Computed values

pristine copper (111) substrate, C atom (bonded to 3 H and O; one of 3 alike) of intact adsorbed SiMe(OMe)3, surface coverage 1.14 nm⁻²
functional: r²SCAN ΔSCF on r²SCAN+rVV10 geometries
remark: its lab check passed, but had no case like this
C 1s BE (vs. EF, one-point calibration to experiment): 286.73 eV

surface-hydroxylated anatase TiO2(001) (4.7 OH_t/nm²), C atom (in CH3O3S; bonded to 3 H and S) of reacted MeSO3H (split into CH3O3S (on Ti) and H (on O)), surface coverage 0.78 nm⁻²
functional: PBEsol ΔSCF on r²SCAN+rVV10 geometries
remark: its lab check passed, but had no case like this; the real surface's full reconstruction is left out; other products may be lower
C 1s core-level binding energy (CLBE, from the surface's pre-adsorption vacuum level, aligned to one measured peak): 291.52 eV

clean α-Al2O3(1-102), C atom (in C2H5S; bonded to 3 H and C) of reacted EtSH (split into C2H5S (on Al) and H (on O)), surface coverage 0.82 nm⁻²
functional: PBEsol ΔSCF on r²SCAN+rVV10 geometries
remark: its lab check passed, but had no case like this; other products may be lower
C 1s core-level binding energy (CLBE, from the surface's pre-adsorption vacuum level, aligned to one measured peak): 289.98 eV

(101)-oriented α-cristobalite SiO2 with a single-silanol surface concentration of 4.9 × 10¹⁴ cm⁻², C atom (in C6H16HfN2O; bonded to 2 H, N and C; one of 2 alike) of the adsorbed product of the step O-Hf(NEtMe)3* + O → O-HfO(NEtMe)2* + NEtMe (earlier: Hf(NEtMe)4 binds at O-H and loses NEtMe as HNEtMe), surface coverage 0.61 nm⁻²
functional: HSE06 ΔSCF on r²SCAN+rVV10 geometries
remark: its lab check passed, but had no case like this; the product may have lower forms
C 1s core-level binding energy (CLBE, from the surface's pre-adsorption vacuum level, aligned to one measured peak): 291.38 eV